Crystal	Space group	Case	Theory	Remark	Result
perovskite-type SrTiO3 in which lanthanum replaces 2 of the strontium atoms and gallium replaces 2 of the titanium atoms in 8 formula units	-	one quasi-random cell, stress-free, space group Amm2, pseudocubic axes a ≤ b ≤ c	PBEsol on r2SCAN+rVV10 geometries	this method missed its lab check; its symmetry isn't settled	high-frequency dielectric constant along a 5.83; ion-clamped dielectric constant along b 5.80; ε^∞_cc 5.80
Ru(0001) slab, initially bare, with S surface coverage of 11.9 atoms per square nanometre	-	in-plane supercell area: 0.76 nm2	r2SCAN+rVV10	a rebuilt layer, which a real surface needn't reach	q_S from Bader charge analysis, averaged over added S with 3 Ru in the first coordination shell -0.39 e; r(S-Ru), average bond length for added S atoms bonded to 3 Ru 2.294 angstrom
AlP (aluminium phosphide)	F-43m	twinned slab bounded by two (111) twin boundaries three interplanar spacings apart, two-interface total	r2SCAN meta-GGA	-	normal displacement across the fault (positive for expansion) 0.017 angstrom; fault-induced potential step ΔV (electron potential energy), crossing towards the cation face 0.067 eV
the reaction 5 Al(C2H5)3(g) + TaI5(g) → Ta(s) + 5 Al(C2H5)2I(g) + 5/2 C2H4(g) + 5/2 C2H6(g)	-	-	ωB97M(2) with measured sublimation enthalpies	the same calculation in ωB97M-V missed its lab check	heat of reaction at 298 K (ΔH) -2.09 eV
gas-phase reaction GaEt3(PH3) → GaEt3 + PH3	-	-	PBE0-D3(BJ)	this method missed its lab check	bond dissociation enthalpy at 298 K 38.1 kJ mol⁻¹; reaction entropy change at 298 K, 1 bar 134 J/(mol K)
thermal RhSi ALD (first pulse: RhH(PF3)4, second pulse: SiH2Cl2, substrate: Si-terminated RhSi(011), prototype: MnP, axes: b < a < c)	-	doses: 10 Pa for 2 s then 100 Pa for 10 s, with 5 s purges	a mean-field microkinetic model on RPBE//rev-vdW-DF2 (worse than guessing on published processes)	this model missed its lab check; growth from the precursor alone may be false; no growth of RhSi; that may be false, as this functional puts deposition too far uphill	net Rh loading per cycle at T = 400 °C 0.00 atoms/nm²; net Si loading per cycle at T = 400 °C 0.00 atoms/nm²
free pair of neutral aluminum and cadmium atoms	-	head-on impact, CM-frame energies, lowest electronic state obtained	scalar-relativistic CCSD(T)	not checked against measurements	r_min at 1 eV 2.142 angstrom; r_min at 3 eV 1.907 angstrom; r_min at 10 eV 1.591 angstrom; r_min at 30 eV 1.295 angstrom; r_min at 100 eV 1.012 angstrom; r_min at 300 eV 0.775 angstrom
bare Si0.5Ge0.5(100), with buckled dimers (p(2×2))	-	one impact of a neutral 25 eV Ar atom, incident along the normal, on a line that passes 0.80 Å from Ge at the top and 1.81 Å from Ge 1.5 Å below the top, slab at 0 K, at the moment of the greatest force on the projectile	RPBE on r2SCAN geometries	not checked against measurements; one trajectory, not a mean	potential energy U, with U = 0 for the slab at rest and the projectile infinitely far away 12.14 eV